First-principles data

| Crystal | Case | Method | Remark | Result |
|---|---|---|---|---|
| ordered In₀.₅Ga₀.₅As | recoiling Ga atom, CuAu-ordered ZB, knock-on atom with 4 As neighbours, 144-atom box at 0 K, recoil direction [-0.75 1 0.93], 65° off the nearest bond, undeflected path passing 2.0 Å from the In atom 3.6 Å ahead | r²SCAN molecular dynamics | not checked against measurements; from the kinematics of one head-on collision with a free atom | minimum H ion energy to give the threshold recoil (for any lasting damage) 141 eV; minimum He ion energy to give the threshold recoil (for any lasting damage) 38.6 eV; minimum B ion energy to give the threshold recoil (for any lasting damage) 17.1 eV; minimum F ion energy to give the threshold recoil (for any lasting damage) 11.8 eV; minimum Ar ion energy to give the threshold recoil (for any lasting damage) 8.56 eV; minimum As ion energy to give the threshold recoil (for any lasting damage) 7.94 eV |
| Si-C scission of Si(OH)₃-CH₂F by OH⁻ in water, modelling a low-k film before or after plasma exposure | associative pathway, 3 additional explicit waters, etchant concentration 1 mol/L | LC-ωPBE-D3(BJ)/SMD//B3LYP-D4 | this method missed its lab check | Gibbs energy of the reactant complex relative to the separated reactants (25 °C) -7.2 kJ/mol; Gibbs energy of the first transition state relative to the separated reactants (Si-O forms, 25 °C) 41.2 kJ/mol; Gibbs energy of the intermediate relative to the separated reactants (adduct, 25 °C) 12.2 kJ/mol; Gibbs energy of the second transition state relative to the separated reactants (Si-C breaks and H transfer, 25 °C) 106.7 kJ/mol; Gibbs energy of the product complex relative to the separated reactants (25 °C) -108.1 kJ/mol |
| monoclinic Ga₂O₃ | Ga-site Sr, charge +1, spin 1, on the Ga site with 6 O at a mean 2.00 Å, about Cs symmetry, nucleus: O with 2 Ga at 1.89 to 2.07 Å and 1 Sr at 2.39 Å, with the most spin, mean of 2 alike | r²SCAN on HSE06 geometries | a lower, rearranged state exists | quadrupole coupling eQVzz/h of ¹⁷O -8.43 MHz; net spin on the atom (in its Voronoi cell) 0.566 electrons |
| clean TiN(100) surface | ordered monolayer of the amine C10H6F17N (R-NH2 → RNH2*, R = 1H,1H,2H,2H-perfluorodecyl), packing density 3.74 molecules/nm², 2 per supercell | rev-vdW-DF2 | this kind of calculation missed its lab check; such tilts were far too large | mean tilt of the tails from the surface normal 14.5 degrees |